Simulation summary

Al₃CuIr₂Ru₂ [R3̄m, No. 166] by r²SCAN => lattice parameter along the a axis 4.210 angstrom, c 20.59 angstrom, volumetric mass density 11.52 g/cc, mean NN distance 2.556 angstrom, minimum distance between any two atoms 2.538 angstrom